1. gaseous LaH(iPr)2, name: hydridodiisopropyllanthanum: ωB97M-V//ωB97X-D3(BJ) La 6s character of the added electron's orbital after structural rearrangement of the anion 36 %, La 5d character of the added electron's orbital after structural rearrangement of the anion 29 %, fraction of the rearranged anion's excess-electron orbital lying outside the occupied free-atom shells 28 %, excess-electron orbital RMS radius, rearranged anion 3.0 Å